Q: What does SevenNet-l3i5 (machine-learned potential) give for LaAu2ZnAl2 (space group P-3m1, trigonal)?
A: The elastic tensor component C11 is 109.0 GPa, the elastic tensor component C12 is 77.72 GPa, the elastic tensor component C13 is 59.72 GPa, the elastic tensor component C33 is 96.39 GPa and the elastic tensor component C44 is 0.83 GPa.

Task: estimate the DFT-PBEsol result for Nb substituting for Al in B2 PdAl (space group Pm-3m) (1 in 16).
Answer: mean density of states in a window of roughly ±0.4 eV centred on E_F 0.445 states/eV per atom